Computed values

compound; case; theory; remark; fragmentation energy at 0 K [eV]
gas-phase reaction IrF5⁻ → IrF4⁻ + F; -; ωB97M-V//ωB97X-D3(BJ); not checked against measurements; 2.64
gas-phase release of a singly charged hydrogen cation from TaH2Cl2⁺ to form TaHCl2; -; ωB97M-V//ωB97X-D3(BJ); not checked against measurements; 8.68
gas-phase dissociation triaz⁻ → (CH3)2CHNNNC(CH3)2⁻ + H; parent molecule: the neutral radical of the 1,3-diisopropyltriazenido ligand; ωB97M-V//ωB97X-D3(BJ); not checked against measurements; 3.23
the gas-phase dissociation SiHClBr2⁻ → SiHBr2 + Cl⁻; -; ωB97M-V//ωB97X-D3(BJ); not checked against measurements; 1.92
gas-phase dissociation Se(OMe)2⁻ → Se(OMe)⁻ + OCH3; -; ωB97M-V//ωB97X-D3(BJ); not checked against measurements; 1.30
the gas-phase dissociation WF5(NEt2)⁺ → WF4(NEt2)⁺ + F; -; ωB97M-V//ωB97X-D3(BJ); "not checked against measurements; the ion is at best metastable"; 3.06
the gas-phase dissociation FeF2⁺ → FeF⁺ + F; -; ωB97M-V//ωB97X-D3(BJ); not checked against measurements; 2.92
the gas-phase dissociation Ru(CO)⁺ → Ru + CO⁺; -; ωB97M-V//ωB97X-D3(BJ); "not checked against measurements; an atom's spin-orbit lowering may be too small"; 8.72
gas-phase dissociation TiCl2(NMe2)2⁻ → TiCl2(NMe2)⁻ + NMe2; -; ωB97M-V//ωB97X-D3(BJ); not checked against measurements; 3.36
loss of neutral Cu from gas-phase Cu(OH)⁺ to give OH⁺; -; ωB97M-V//ωB97X-D3(BJ); not checked against measurements; 6.91
the gas-phase dissociation NbFCl⁺ → NbCl + F⁺; -; ωB97M-V//ωB97X-D3(BJ); not checked against measurements; 15.90
loss of neutral OH from Bi(OH)2⁻ to form Bi(OH)⁻ in the gas phase; -; ωB97M-V//ωB97X-D3(BJ); not checked against measurements; 2.90
the gas-phase dissociation Se(SiMe3)Cl⁺ → Se(SiMe3)⁺ + Cl; -; ωB97M-V//ωB97X-D3(BJ); not checked against measurements; 2.71
reaction IrFCl⁺(g) → IrCl⁺(g) + F(g); -; ωB97M-V//ωB97X-D3(BJ); not checked against measurements; 3.36
gas-phase dissociation MnMe(CO)2⁻ → MnMe(CO)⁻ + CO; -; ωB97M-V//ωB97X-D3(BJ); "not checked against measurements; spin-contaminated"; 0.96
dissociation of IrHCl2⁻ into IrHCl and Cl⁻ in the gas phase; -; ωB97M-V//ωB97X-D3(BJ); not checked against measurements; 3.12